Calculated properties

Q: What does evGW0@r2SCAN give for a neutral vacant Se site in SeTeTlY (P6̄m2, no. 187) (32-atom cell) (remark: doubtful)?
A: The computed maximum bandgap in the neighbourhood of the Fermi energy is 0.935 eV.

As measured, CW2 (phase not stated) has a work function of 3.8 eV.
Task: estimate the r2SCAN+SOC result for the (112̄0) facet of epsilon-CW₂ (7.8 Å film).
Answer: work function φ 3.95 eV

Q: What does r2SCAN meta-GGA give for the (10-10) surface of SrIn5 (P6/mmm) (9.0 Å film)?
A: The computed band-gap energy is 0.00 eV.

Q: What does r2SCAN meta-GGA give for Mo substituting for Co in CoGeMn (P6₃/mmc, no. 194) (1 in 12) (remark: doubtful)?
A: The near-Fermi-level density of states (DOS, window half-width ≈ 0.4 eV) is 0.474 states/eV per atom, the degree of spin polarisation around EF is -11.55 %, the total magnetic moment per cell is 50.52 μ_B and the maximum local spin moment is 3.678 μ_B.

Q: What does HSE06+D3 give for a sheet of Hf3Se4Te2 (C2/m) (2 layers)?
A: The conduction band minimum below the vacuum level is 4.80 eV.

Q: What does optB88-vdW give for Li substituting for Pt (next to 11 Pt and 1 Ti) in TiPt8 (I4/mmm) (6.25% Li)?
A: The near-Fermi-level density of states (DOS, window half-width ≈ 0.4 eV) is 0.747 states/eV per atom.

Q: What does r2SCAN meta-GGA give for ScZrPtPd (F-43m)?
A: The a is 6.630 Å, the D_calc is 9.974 g/cm³, the mean nearest-neighbor separation is 2.871 Å and the shortest interatomic distance is 2.871 Å.

Task: estimate the r2SCAN meta-GGA result for FeB-type HfSi (Pnma, no. 62).
Answer: near-Fermi-level density of states (DOS, window half-width ≈ 0.4 eV) 0.251 states/eV per atom

Experimentally, As4Mg (P41212) has a formation enthalpy of -126 kJ/mol (298 K).
Q: What does DFT (PBEsol) give for As₄Mg (P2₁/c, no. 14)?
A: The E_f is -0.19 eV per atom.

Task: estimate the DFT-LDA result for Ge₂W (I4/mmm, no. 139).
Answer: near-Fermi-level density of states (DOS, window half-width ≈ 0.4 eV) 0.277 states/eV per atom

Q: What does r2SCAN+rVV10 give for the (101) surface of Cu2CoBr4 (I-42m) (14.8 Å film)?
A: The surface energy σ is 0.25 J/m^2.

Q: What does HSE06 hybrid DFT give for Te substituting for P (site 2 of 3) in ordered AlP₀.₆As₀.₂Sb₀.₂ (R3m, no. 160) (1 in 12) (remark: doubtful)?
A: The total magnetic moment per cell is 0.000 μ_B and the maximum local spin moment is 0.000 μ_B.

Task: estimate the rVV10 result for NbO₄V (P6̄m2, no. 187) (remark: doubtful).
Answer: near-Fermi-level density of states (DOS, window half-width ≈ 0.4 eV) 0.436 states/eV per atom and degree of spin polarisation around EF -31.53 %

Task: estimate the DFT (PBEsol) result for a neutral Pd-on-Al antisite in AlPd₇ (Fm3̄m, no. 225) (32-atom cell, Al-rich) (remark: doubtful).
Answer: formation energy E_f 2.89 eV

Q: What does v2-sregTM give for the (001) facet of low-cristobalite BeF₂ (5.0 Å film)?
A: The E_vac − E_VBM is 9.47 eV.

Task: estimate the HSE06 hybrid DFT result for the (110) facet of In₄TaTi₅ (P4/mmm, no. 123) (8.3 Å film).
Answer: computed band-gap energy 0.00 eV